We ran transition-state theory on ωB97M-V//r2SCAN+rVV10 on the reaction Ni(CO)4 → Ni(CO)3* + CO (neutral ligand's displacement) on hydroxylated α-Al2O3(0001), with 15.3 bridging OH per nm² (1.37 nm² cell) (remark: not checked against measurements) and found that its log10 of the rate constant of crossing the barrier in s⁻¹ (from the adsorbed state, 300 °C) is 6.4 and its log10 of the rate constant of crossing the barrier in s⁻¹ (from the adsorbed state, 400 °C) is 7.6.

When a C atom (bonded to O and Co, and to Ir of the surface; one of 3 alike) of intact adsorbed Co(CO)3(NO) on adsorbate-free Ir (111) facet (coverage 0.98 per nm²) is calculated with r2SCAN ΔSCF on r2SCAN+rVV10 geometries (remark: its lab check passed, but had no case like this; at best metastable, as a reacted form is lower), the core-level C 1s binding energy (from the Fermi level, calibrated to one measured line) is 285.94 eV.

We ran LAK on r2SCAN geometries on an O atom (bonded to 3 In and 1 Zn; 3.22 Å from the defect) at an O vacancy (charge 0; the missing O was bonded to 3 In; nearest metals In at 1.6 Å, In at 1.7 Å, In at 2.0 Å and In at 3.8 Å) in amorphous indium-zinc oxide (5:1 In:Zn) (remark: such values missed their lab check; a learned potential made the glass) and found that its quadrupole coupling C_Q of ¹⁷O is -0.84 MHz.

We ran r2SCAN molecular dynamics on one impact of a neutral 25 eV Ar atom on α-cristobalite SiO2(101) with 4.9 OCH3 per nm² (incident along the normal, on a line that passes 2.00 Å from H 1.9 Å above the top and 1.51 Å from H 0.6 Å above the top, slab at 0 K, depths below the host's highest atom, negative above it) (remark: the total energy wasn't well conserved; one trajectory, not a mean) and found that its gain in potential energy (at 292.7 fs) is 5.95 eV.

We ran HSE06 on r2SCAN geometries on an O atom (bonded to 1 In and 2 Ga; 3.83 Å from the defect) at interstitial H (charge +1; as a hydroxyl; nearest metals Ga at 2.3 Å, Ga at 2.5 Å, Ga at 2.6 Å, Ga at 3.0 Å and Ga at 3.2 Å) in amorphous indium-gallium oxide (1:5 In:Ga) (remark: such values missed their lab check; a learned potential made the glass) and found that its quadrupole coupling C_Q of ¹⁷O is 5.29 MHz.

When a parallel H-WTe2 homobilayer along the lateral displacement pathway from AbA BcB to AbA CaC (sites lettered from the bottom, anions in capitals) is calculated with r2SCAN+rVV10 (remark: this method missed its lab check), the width of a shear domain wall (Frenkel-Kontorova model) is 4.01 nm.

We ran r2SCAN with a full core hole on the mean spectrum of 48 random O atoms in amorphous oxide with a metal composition of In:Ga:Zn = 4:2:3 (defect-free, 1 eV broadening, energy scale calibrated to ZnO's measured peak) (remark: such values missed their lab check; a learned potential made the glass) and found that its onset of the O K-edge absorption (where the cross-section reaches 0.25 Mb) is 531.81 eV, its centroid of the O K-edge absorption (over 528 to 548 eV) is 538.53 eV and its peak energy of the O K-edge absorption (the only peak) is 534.3 eV.

When the band of the antisymmetric C-H stretch of CH3 bonded to N (the lower in wavenumber of 2 such; 5 modes per cell) at the reacting site after the step Si-H* + Hf(NEtMe)4 → Si-Hf(NEtMe)3* + HNEtMe on Si0.5Ge0.5(100)-(2×1), with one H on each dimer atom (1.2 nm² cell) is calculated with r2SCAN+rVV10 (remark: not checked against measurements; one random arrangement of the alloy; the product may have lower forms), the infrared intensity (per cell, field normal to the surface) is 31 km/mol.

When lanthanum replacing zirconium paired with a vacancy of oxygen at the 180-degree domain wall on (100) in polar orthorhombic (Pca21) ZrO2 (with the tetragonal pattern reversed and the polar layers in register, charge +1, defect at (0, 0, 0) and (-0.25, -0.25, 0.25) of the non-polar parent's cell, 3-fold O site, one defect per 51 Å² of wall) is calculated with PBEsol on r2SCAN+rVV10 geometries (remark: not checked against measurements; uncorrected for its images' field, which can attract the wall), the size of its energy difference between the two domains is 0.004 eV.

When an O atom (bonded to 1 In, 1 Ga and 1 Zn at 1.86 to 2.19 Å) in amorphous In-Ga-Zn oxide (In:Ga:Zn = 3:1:1) (defect-free, quenched sample 8) is calculated with LAK on r2SCAN geometries (remark: such values missed their lab check; a learned potential made the glass), the quadrupole coupling C_Q of ¹⁷O is 4.72 MHz.

We ran RPBE//rev-vdW-DF2 on SiHI2 adsorbed on Ni-terminated δ-Ni2Si(100) (axes b < a < c) precovered with 22.9 Ni per nm² (1.05 nm² cell) (remark: the same calculation in rev-vdW-DF2 missed its lab check on clean surfaces; an adsorbed state may be short-lived) and found that its formation energy (against HI(g), SiH4(g) and H2(g)) is -3.00 eV.

We ran r2SCAN with semicore states on a Zn atom (bonded to 4 O at 1.90 to 2.26 Å) in amorphous Ga-Zn oxide (Ga:Zn = 2:1) (defect-free, quenched sample 4) (remark: such values missed their lab check; a learned potential made the glass) and found that its quadrupole coupling C_Q of ⁶⁷Zn is 24.4 MHz.

When S on O's site next to Ta on Hf's site in monoclinic HfO2 (P21/c) (charge -1, spin 1, on the O site with 3 Hf at a mean 2.08 Å, about C1 symmetry) is calculated with PBEsol on HSE06 geometries, the net spin on all the Hf atoms is 0.35 electrons, the net spin on all the O atoms is 0.55 electrons, the net spin on all the S atoms is 0.07 electrons and the net spin on all the Ta atoms is 1.03 electrons.

We ran r2SCAN-D4/SMD//B3LYP-D4 on the oxidative attack of aqueous H2O2, accompanied by the F⁻ ion, on the Ge–Si bond of the SiGe model cluster Ge(OH)3-SiH3 (3 further explicit waters, etchant at 1 mol/L, its parts already together, multistep oxidation) (remark: this method missed its lab check; the change with temperature is unreliable; B3LYP-D4 and ωB97M-V disagree, so the saddle may be misplaced; ωB97M-V's barriers for Ge and SiGe are far above those from measured etch rates) and found that its log10 of the Eyring rate per bond in s⁻¹ (80 °C, 1 mol/L of preassociated etchant) is 5.1.

We ran optB88-vdW//rev-vdW-DF2 on the reaction Cu(hfac)(vtms)(g) + 21/8 O3(g) → Cu(s) + vtms(g) + 5/4 CF4(g) + 7/8 CO2(g) + 23/8 CO(g) + 21/8 O2(g) + HF(g) (hfac: hexafluoroacetylacetonate, vtms: vinyltrimethylsilane, SiC5H12) (remark: this method missed its lab check, putting depositions too far uphill) and found that its electronic reaction energy is -7.03 eV, its reaction free energy with each gas at 1 bar (200 °C) is -11.78 eV, its reaction free energy with each gas at 1 bar (300 °C) is -12.71 eV and its reaction free energy with each gas at 1 bar (400 °C) is -13.62 eV.

We ran LAK on r2SCAN geometries on an In atom (bonded to 5 O; 2.90 Å from the defect) at interstitial H (charge +1; as a hydroxyl; nearest metals In at 2.5 Å, In at 2.7 Å, Ga at 2.7 Å, In at 2.7 Å and In at 2.9 Å) in amorphous indium-gallium oxide (2:1 In:Ga) (remark: such values missed their lab check, which had only other elements; a learned potential made the glass) and found that its quadrupole coupling C_Q of ¹¹⁵In is -268 MHz.